Computed values

Calculations on an ordered monolayer of the thiol C18H38S (R-SH → RS* + ½ H2, R = octadecyl) on (111) face of bare copper (4.55 molecules per square nanometre, with 1 in the computational cell) with rev-vdW-DF2 (remark: this kind of calculation missed its lab check; without the metal adatoms that real thiolates bind) yield a monolayer thickness (from the uncoated surface's top atom to the molecules', not counting H) of 20.1 Å.